First-principles data

* amorphous InGaZnO₄ cooled from the melt at 3 K/ps, O atom (of a hydroxyl; neighbours Ga at 1.96 Å (which has 5 O), In at 2.40 Å (6 O), In at 2.53 Å (4 O), In at 2.57 Å (6 O); H at 1.026 Å; 1.03 Å from the defect) at interstitial H (charge -1; as a hydroxyl; nearest metals In at 2.3 Å, Ga at 2.5 Å, In at 2.5 Å, Ga at 2.8 Å and Zn at 3.0 Å): LAK on r²SCAN geometries (remark: such values missed their lab check; a learned potential made the glass; metals trap two of the electrons, and in HSE06 such forms are almost never as stable as charge +1) quadrupole coupling C_Q of ¹⁷O -3.94 MHz, field-gradient asymmetry η 0.47